Simulation summary

Compound & Space group & System & Method & Remark & Result \\
\hline
Mn2CoSi & F-43m, No. 216 & - & PBEsol & doubtful: the cell is unstable against strain in DFT & bulk modulus B 246 GPa \\
ordered Hf0.5Zr0.5Mn2 & F-43m, No. 216 & ++−− spin pattern & v2-sregTM & - & electronic density of states near the Fermi level (within about 0.2 eV) 0.965 states/eV per atom \\
Ba2CrNbO6 & Fm-3m, No. 225 & under uniaxial strain of +1.6% in the [111] direction & WC & not the ground state; doubtful & hole effective mass (harmonic mean over directions) 2.801 mₑ \\
Mg2CuAlTe4 & I-42m, No. 121 & - & PBEsol & - & formation energy from the elements -0.53 eV atom⁻¹ \\
C6H18N8O6S2 & P-1 & -2.4% biaxial strain in the (001) plane & SevenNet-0+D3(BJ) (machine-learned potential) & - & E(ε) − E(0) 0.796 meV per atom; average of the two in-plane principal stresses (tension taken as positive) -0.606 GPa \\
MnRuBr6 & C2/m, No. 12 & - & MVS & - & computed energy band gap 0.00 eV \\
KAgCl3 & R-3c, No. 167 & (0001) biaxial strain, ε = +0.8% & r2SCAN & - & length of lattice vector a 7.217 angstrom; lattice parameter c 17.10 angstrom; density 3.272 g/cm³; mean nearest-neighbor separation 2.693 angstrom; shortest Ag–neighbor distance in the first coordination shell 2.545 angstrom; largest Ag–ligand distance in the first coordination shell 2.545 angstrom \\
Hf5Sc2N3 & R-3m & - & PBEsol & - & electronic density of states near the Fermi level (within about 0.2 eV) 0.794 states/eV per atom \\